First-principles data

When MgPd₂Sn (space group #225) is calculated with DFT (r2SCAN), the plasma frequency is 7.56 eV, the rms Fermi velocity is 10.5 ×10⁵ m/s and the resistivity times mean free path is 9.09 ×10⁻¹⁶ Ω m². When CoFeCrO₄ (space group #76) is calculated with r2SCAN+U, the energy above hull is 11 meV/atom and the density is 5.26 g/cm³. When CaMgTaN₃ (space group #11) is calculated with DFT (r2SCAN), the electrons per atom (filled shells, Ta 5d) is 2.7, the band centre from the valence band top (filled shells, Ta 5d) is -3.48 eV, the electrons per atom (filled shells, N 2p) is 4.5 and the band centre from the valence band top (filled shells, N 2p) is -2.39 eV. When Nb2AuC (space group R-3m) is calculated with DFT (r2SCAN), the wavelength (dip in reflectance) is 580 nm and the reflectance (dip in reflectance) is 46 %. We ran DFT (r2SCAN) on PaPuVO₆ (space group #163) and found that its effective density of valence states at 300 K is 7.6e+20 per cm³, its distance to the next valence band of its spin is 0.00 eV and its distance to the valence top of the other spin is 1.92 eV. We ran r2SCAN+SOC on thallium(I) fluoride (space group #129) and found that its valence spin splitting is 0.00 meV, its valence spin splitting coefficient α is 0.00 eV Å, its conduction spin splitting is 0.00 meV and its conduction spin splitting coefficient α is 0.00 eV Å. We ran DFT (r2SCAN) on RhPt (space group #166) and found that its reflectance (450 nm) is 76 %, its reflectance (550 nm) is 81 %, its reflectance (633 nm) is 83 % and its reflectance (650 nm) is 83 %. When MgGe₂O₅ (space group #15) is calculated with hybrid DFT (HSE06), the calculated band gap is 4.43 eV. When SrRhPtSn₂ (space group #129) is calculated with DFT (r2SCAN), the field gradient Vzz (Sr) is 1.24 ×10²¹ V/m², the field gradient's asymmetry (Sr) is 0.00, the quadrupole coupling size (Sr) is 9.14 MHz and the highest NQR line (Sr) is 1.52 MHz. When BaMnGa3 (space group Pm-3m) is calculated with DFT (r2SCAN), the mean Bader basin volume (Ba) is 26.4 Å³, the mean Bader basin volume (Mn) is 14.8 Å³ and the mean Bader basin volume (Ga) is 23.6 Å³. We ran DFT (r2SCAN) on Y₂Co₅Ni₁₂ (space group #166) and found that its nearest neighbours (Co–Co) is 2.35 Å, its nearest neighbours (Co–Ni) is 2.35 Å and its nearest neighbours (Y–Ni) is 2.94 Å. We ran DFT (r2SCAN) on Hf₃Mn₂Ga₆ (space group #59) and found that its shear modulus is 74.1 GPa, its Young's modulus is 182 GPa, its Poisson ratio is 0.23, its density is 9.73 g/cm³, its hydrostatic bulk modulus is 111 GPa and its universal anisotropy index is 0.06. When CuNi₄S₈ (space group #216) is calculated with DFT (r2SCAN), the colour CIELAB (L*) is 76, the colour CIELAB (a*) is 1, the colour CIELAB (b*) is 4 and the colour CIELAB (C*) is 5. We ran DFT (r2SCAN) on Fe₃RhPt₁₂ (space group #123) and found that its mean Bader charge (Fe) is 1.05 e, its mean Bader charge (Rh) is 0.27 e and its mean Bader charge (Pt) is -0.28 e. When Sc₂PSe (space group #166) is calculated with DFT (r2SCAN), the interband ε2 (0.5 eV) is 3.7, the interband ε2 (0.75 eV) is 1.3, the interband ε2 (1 eV) is 0.84, the interband ε2 (1.25 eV) is 8.4, the interband ε2 (1.5 eV) is 4.4 and the interband ε2 (2 eV) is 5.2. We ran DFT (r2SCAN) on Hf₂Co₁₂P₇ (space group #174) and found that its shear modulus is 120 GPa, its Young's modulus is 308 GPa, its Poisson ratio is 0.28, its density is 8.94 g/cm³, its hydrostatic bulk modulus is 236 GPa and its universal anisotropy index is 0.01. We ran r2SCAN+U on NiCr₃P₆Te₂O₂₄ (space group #1) and found that its shear modulus is 47.8 GPa, its Young's modulus is 113 GPa, its Poisson ratio is 0.18, its density is 3.84 g/cm³, its hydrostatic bulk modulus is 56.9 GPa and its universal anisotropy index is 0.69. When C₁₀H₁₆N₂O₈ (space group #2) is calculated with r2SCAN+rVV10, the hole mass (at 20° from [101]) is 5.7 m_e, the hole mass (at 6° from [10−1]) is 9.2 m_e and the hole mass (at 4° from the normal to the ac plane) is 32 m_e. We ran DFT (r2SCAN) on Y5Rh19P12 (space group P-62m) and found that its electrons per atom (filled shells, Y 4d) is 2.2, its band centre from the Fermi level (filled shells, Y 4d) is -3.41 eV, its electrons per atom (filled shells, Rh 4d) is 8.2, its band centre from the Fermi level (filled shells, Rh 4d) is -3.43 eV, its electrons per atom (filled shells, P 3p) is 3.5 and its band centre from the Fermi level (filled shells, P 3p) is -5.49 eV. When Hf₂Ti₃In (space group #26) is calculated with DFT (r2SCAN), the net magnetic moment is 0.00 μB per atom. We ran r2SCAN+rVV10 on C₄H₁₃Na₅O₁₆P₂ (space group #15) and found that its field gradient Vzz (P) is 4.99 ×10²¹ V/m² and its field gradient's asymmetry (P) is 0.81. We ran DFT (r2SCAN) on HfCd (space group #129) and found that its nearest neighbours (Cd–Cd) is 3.06 Å and its nearest neighbours (Hf–Hf) is 3.06 Å. We ran DFT (r2SCAN) on Ta₆VAl (space group #200) and found that its states at the Fermi level is 0.93 per eV per atom. We ran DFT (r2SCAN) on YMgRh₂ (space group #225) and found that its electrons per atom (filled shells, Y 4d) is 2.2, its band centre from the Fermi level (filled shells, Y 4d) is -2.53 eV, its electrons per atom (filled shells, Rh 4d) is 8.6 and its band centre from the Fermi level (filled shells, Rh 4d) is -2.02 eV.